Computed values

[a collision-limit estimate on PBE0-D3(BJ)] gas-phase reaction Al(hmds)3 → Al(hmds)2 + hmds, hmds: bis(trimethylsilyl)amido (remark: not checked against measurements): log10 of an upper bound on the high-pressure rate constant in s⁻¹ (200 °C) = -26.1, log10 of an upper bound on the high-pressure rate constant in s⁻¹ (300 °C) = -17.3, log10 of an upper bound on the high-pressure rate constant in s⁻¹ (400 °C) = -11.1
[a collision-limit estimate on ωB97M(2)//PBE0-D3(BJ)] gas-phase reaction Pt(MeCp)2 → Pt(MeCp) + MeCp (remark: not checked against measurements): log10 of an upper bound on the high-pressure rate constant in s⁻¹ (200 °C) = -18.7, log10 of an upper bound on the high-pressure rate constant in s⁻¹ (300 °C) = -11.7, log10 of an upper bound on the high-pressure rate constant in s⁻¹ (400 °C) = -6.8
[a collision-limit estimate on ωB97M-V//PBE0-D3(BJ)] gas-phase reaction AsMe2Et → AsMe2 + Et (remark: not checked against measurements): log10 of an upper bound on the high-pressure rate constant in s⁻¹ (200 °C) = -8.9, log10 of an upper bound on the high-pressure rate constant in s⁻¹ (300 °C) = -3.9, log10 of an upper bound on the high-pressure rate constant in s⁻¹ (400 °C) = -0.5
[a collision-limit estimate on ωB97M(2)//PBE0-D3(BJ)] gas-phase reaction AlMe(OMe)2 → Al(OMe)2 + Me (remark: not checked against measurements): log10 of an upper bound on the high-pressure rate constant in s⁻¹ (200 °C) = -21.3, log10 of an upper bound on the high-pressure rate constant in s⁻¹ (300 °C) = -14.4, log10 of an upper bound on the high-pressure rate constant in s⁻¹ (400 °C) = -9.6
[a collision-limit estimate on r2SCAN-D4//PBE0-D3(BJ)] gas-phase reaction WCp(CO)2(NO) → W(CO)2(NO) + Cp (remark: not checked against measurements): log10 of an upper bound on the high-pressure rate constant in s⁻¹ (200 °C) = -37.3, log10 of an upper bound on the high-pressure rate constant in s⁻¹ (300 °C) = -27.1, log10 of an upper bound on the high-pressure rate constant in s⁻¹ (400 °C) = -20.0
[a collision-limit estimate on ωB97M-V//PBE0-D3(BJ)] gas-phase reaction In(acnac) → In + acnac, acnac: 4-methylamino-3-penten-2-onato (remark: not checked against measurements; spin-orbit coupling is treated only roughly): log10 of an upper bound on the high-pressure rate constant in s⁻¹ (200 °C) = -20.6, log10 of an upper bound on the high-pressure rate constant in s⁻¹ (300 °C) = -14.1, log10 of an upper bound on the high-pressure rate constant in s⁻¹ (400 °C) = -9.5
[a collision-limit estimate on PBE0-D3(BJ)] gas-phase reaction AlMe2(OSiMe3) → AlMe2 + OSiMe3 (remark: not checked against measurements): log10 of an upper bound on the high-pressure rate constant in s⁻¹ (200 °C) = -41.0, log10 of an upper bound on the high-pressure rate constant in s⁻¹ (300 °C) = -30.5, log10 of an upper bound on the high-pressure rate constant in s⁻¹ (400 °C) = -23.1
[a collision-limit estimate on r2SCAN-D4//PBE0-D3(BJ)] the gas-phase reaction [Nb(OH)5]2 → 2 Nb(OH)5 (remark: not checked against measurements): log10 of an upper bound on the high-pressure rate constant in s⁻¹ (200 °C) = 6.9, log10 of an upper bound on the high-pressure rate constant in s⁻¹ (300 °C) = 9.4, log10 of an upper bound on the high-pressure rate constant in s⁻¹ (400 °C) = 11.2
[a collision-limit estimate on PBE0-D3(BJ)] gas-phase reaction PH2(NCO) → PH2 + NCO (remark: not checked against measurements): log10 of an upper bound on the high-pressure rate constant in s⁻¹ (200 °C) = -20.6, log10 of an upper bound on the high-pressure rate constant in s⁻¹ (300 °C) = -13.9, log10 of an upper bound on the high-pressure rate constant in s⁻¹ (400 °C) = -9.1
[a collision-limit estimate on ωB97M-V//PBE0-D3(BJ)] gas-phase reaction SnCl3(NHEt) → SnCl3 + NHEt (remark: not checked against measurements): log10 of an upper bound on the high-pressure rate constant in s⁻¹ (200 °C) = -10.6, log10 of an upper bound on the high-pressure rate constant in s⁻¹ (300 °C) = -5.4, log10 of an upper bound on the high-pressure rate constant in s⁻¹ (400 °C) = -1.7
[a collision-limit estimate on PBE0-D3(BJ)] the gas-phase reaction PH2(SH) → PH2 + SH (remark: not checked against measurements): log10 of an upper bound on the high-pressure rate constant in s⁻¹ (200 °C) = -13.3, log10 of an upper bound on the high-pressure rate constant in s⁻¹ (300 °C) = -8.0, log10 of an upper bound on the high-pressure rate constant in s⁻¹ (400 °C) = -4.2
[a collision-limit estimate on r2SCAN-D4//PBE0-D3(BJ)] gas-phase reaction [Nb(OEt)5]2 → 2 Nb(OEt)5 (remark: not checked against measurements): log10 of an upper bound on the high-pressure rate constant in s⁻¹ (200 °C) = 7.4, log10 of an upper bound on the high-pressure rate constant in s⁻¹ (300 °C) = 9.9, log10 of an upper bound on the high-pressure rate constant in s⁻¹ (400 °C) = 11.7
[a collision-limit estimate on ωB97M-V//PBE0-D3(BJ)] gas-phase reaction AsI2 → AsI + I (remark: not checked against measurements): log10 of an upper bound on the high-pressure rate constant in s⁻¹ (200 °C) = -4.2, log10 of an upper bound on the high-pressure rate constant in s⁻¹ (300 °C) = -0.8, log10 of an upper bound on the high-pressure rate constant in s⁻¹ (400 °C) = 1.6
[a collision-limit estimate on ωB97M-V//PBE0-D3(BJ)] gas-phase reaction SiMe(OH)3 → Si(OH)3 + Me (remark: not checked against measurements): log10 of an upper bound on the high-pressure rate constant in s⁻¹ (200 °C) = -27.5, log10 of an upper bound on the high-pressure rate constant in s⁻¹ (300 °C) = -19.6, log10 of an upper bound on the high-pressure rate constant in s⁻¹ (400 °C) = -14.0
[a collision-limit estimate on ωB97M(2)//PBE0-D3(BJ)] gas-phase reaction WO2(NEtMe)2 → WO2(NEtMe) + NEtMe (remark: not checked against measurements): log10 of an upper bound on the high-pressure rate constant in s⁻¹ (200 °C) = -20.7, log10 of an upper bound on the high-pressure rate constant in s⁻¹ (300 °C) = -13.6, log10 of an upper bound on the high-pressure rate constant in s⁻¹ (400 °C) = -8.5
[a collision-limit estimate on ωB97M(2)//PBE0-D3(BJ)] the gas-phase reaction Cu(nacnac)(N2) → Cu(nacnac) + N2, nacnac: N,N'-dimethyl-2,4-pentanediiminato (remark: not checked against measurements): log10 of an upper bound on the high-pressure rate constant in s⁻¹ (200 °C) = 9.9, log10 of an upper bound on the high-pressure rate constant in s⁻¹ (300 °C) = 11.1, log10 of an upper bound on the high-pressure rate constant in s⁻¹ (400 °C) = 12.0
[a collision-limit estimate on ωB97M(2)//PBE0-D3(BJ)] gas-phase reaction MnH(CO)5 → MnH(CO)4 + CO (remark: not checked against measurements): log10 of an upper bound on the high-pressure rate constant in s⁻¹ (200 °C) = -4.8, log10 of an upper bound on the high-pressure rate constant in s⁻¹ (300 °C) = -0.7, log10 of an upper bound on the high-pressure rate constant in s⁻¹ (400 °C) = 2.2
[a collision-limit estimate on ωB97M-V//PBE0-D3(BJ)] gas-phase reaction BMe2(hfac) → BMe2 + hfac, hfac: hexafluoroacetylacetonato (remark: not checked against measurements): log10 of an upper bound on the high-pressure rate constant in s⁻¹ (200 °C) = -39.3, log10 of an upper bound on the high-pressure rate constant in s⁻¹ (300 °C) = -28.6, log10 of an upper bound on the high-pressure rate constant in s⁻¹ (400 °C) = -21.2
[a collision-limit estimate on ωB97M(2)//PBE0-D3(BJ)] gas-phase reaction Cu(hfac)(PH3) → Cu(hfac) + PH3, hfac: hexafluoroacetylacetonato (remark: not checked against measurements): log10 of an upper bound on the high-pressure rate constant in s⁻¹ (200 °C) = -1.4, log10 of an upper bound on the high-pressure rate constant in s⁻¹ (300 °C) = 1.8, log10 of an upper bound on the high-pressure rate constant in s⁻¹ (400 °C) = 4.0
[a collision-limit estimate on CCSD(T)//PBE0-D3(BJ)] gas-phase reaction SiH3(nPr) → SiH3 + nPr (remark: not checked against measurements): log10 of an upper bound on the high-pressure rate constant in s⁻¹ (200 °C) = -19.8, log10 of an upper bound on the high-pressure rate constant in s⁻¹ (300 °C) = -13.0, log10 of an upper bound on the high-pressure rate constant in s⁻¹ (400 °C) = -8.3
[a collision-limit estimate on ωB97M-V//PBE0-D3(BJ)] gas-phase reaction NbI5 → NbI4 + I (remark: not checked against measurements; unsure, as CCSD(T) disagrees): log10 of an upper bound on the high-pressure rate constant in s⁻¹ (200 °C) = 6.7, log10 of an upper bound on the high-pressure rate constant in s⁻¹ (300 °C) = 8.5, log10 of an upper bound on the high-pressure rate constant in s⁻¹ (400 °C) = 9.7
[a collision-limit estimate on r2SCAN-D4//PBE0-D3(BJ)] the gas-phase reaction CdI2 → CdI + I (remark: not checked against measurements): log10 of an upper bound on the high-pressure rate constant in s⁻¹ (200 °C) = -13.1, log10 of an upper bound on the high-pressure rate constant in s⁻¹ (300 °C) = -7.8, log10 of an upper bound on the high-pressure rate constant in s⁻¹ (400 °C) = -4.1
[a collision-limit estimate on PBE0-D3(BJ)] gas-phase reaction Hf(NiPr2)(OMe)3 → Hf(OMe)3 + NiPr2 (remark: not checked against measurements): log10 of an upper bound on the high-pressure rate constant in s⁻¹ (200 °C) = -17.7, log10 of an upper bound on the high-pressure rate constant in s⁻¹ (300 °C) = -10.7, log10 of an upper bound on the high-pressure rate constant in s⁻¹ (400 °C) = -5.9
[a collision-limit estimate on ωB97M-V//PBE0-D3(BJ)] gas-phase reaction ZnH(vinyl) → ZnH + vinyl (remark: not checked against measurements): log10 of an upper bound on the high-pressure rate constant in s⁻¹ (200 °C) = -19.6, log10 of an upper bound on the high-pressure rate constant in s⁻¹ (300 °C) = -13.1, log10 of an upper bound on the high-pressure rate constant in s⁻¹ (400 °C) = -8.5
[a collision-limit estimate on r2SCAN-D4//PBE0-D3(BJ)] gas-phase reaction BaF2 → BaF + F (remark: not checked against measurements): log10 of an upper bound on the high-pressure rate constant in s⁻¹ (200 °C) = -49.3, log10 of an upper bound on the high-pressure rate constant in s⁻¹ (300 °C) = -37.9, log10 of an upper bound on the high-pressure rate constant in s⁻¹ (400 °C) = -29.9
[a collision-limit estimate on CCSD(T)//PBE0-D3(BJ)] gas-phase reaction SnCl(NMe2)3 → Sn(NMe2)3 + Cl (remark: not checked against measurements): log10 of an upper bound on the high-pressure rate constant in s⁻¹ (200 °C) = -23.7, log10 of an upper bound on the high-pressure rate constant in s⁻¹ (300 °C) = -16.6, log10 of an upper bound on the high-pressure rate constant in s⁻¹ (400 °C) = -11.5
[a collision-limit estimate on CCSD(T)//PBE0-D3(BJ)] the gas-phase reaction AuMe3(C2H4) → AuMe3 + C2H4 (remark: not checked against measurements; at the collision or kT/h limit): log10 of an upper bound on the high-pressure rate constant in s⁻¹ (400 °C) = 13.1
[a collision-limit estimate on ωB97M(2)//PBE0-D3(BJ)] gas-phase reaction [Zn(SH)2]2 → 2 Zn(SH)2 (remark: not checked against measurements): log10 of an upper bound on the high-pressure rate constant in s⁻¹ (200 °C) = 7.5, log10 of an upper bound on the high-pressure rate constant in s⁻¹ (300 °C) = 9.5, log10 of an upper bound on the high-pressure rate constant in s⁻¹ (400 °C) = 10.8
[a collision-limit estimate on PBE0-D3(BJ)] gas-phase reaction Hf(OEt)4 → Hf(OEt)3 + OEt (remark: not checked against measurements): log10 of an upper bound on the high-pressure rate constant in s⁻¹ (200 °C) = -31.4, log10 of an upper bound on the high-pressure rate constant in s⁻¹ (300 °C) = -22.4, log10 of an upper bound on the high-pressure rate constant in s⁻¹ (400 °C) = -16.0
[a collision-limit estimate on PBE0-D3(BJ)] the gas-phase reaction ScCl3(C2H4) → ScCl3 + C2H4 (remark: not checked against measurements): log10 of an upper bound on the high-pressure rate constant in s⁻¹ (200 °C) = 8.0, log10 of an upper bound on the high-pressure rate constant in s⁻¹ (300 °C) = 9.5, log10 of an upper bound on the high-pressure rate constant in s⁻¹ (400 °C) = 10.6
[a collision-limit estimate on CCSD(T)//PBE0-D3(BJ)] gas-phase reaction AlHCl2 → AlCl2 + H (remark: not checked against measurements): log10 of an upper bound on the high-pressure rate constant in s⁻¹ (200 °C) = -22.4, log10 of an upper bound on the high-pressure rate constant in s⁻¹ (300 °C) = -15.6, log10 of an upper bound on the high-pressure rate constant in s⁻¹ (400 °C) = -10.8
[a collision-limit estimate on ωB97M-V//PBE0-D3(BJ)] gas-phase reaction GaCl3(PH3) → GaCl3 + PH3 (remark: not checked against measurements): log10 of an upper bound on the high-pressure rate constant in s⁻¹ (200 °C) = 10.2, log10 of an upper bound on the high-pressure rate constant in s⁻¹ (300 °C) = 11.4, log10 of an upper bound on the high-pressure rate constant in s⁻¹ (400 °C) = 12.2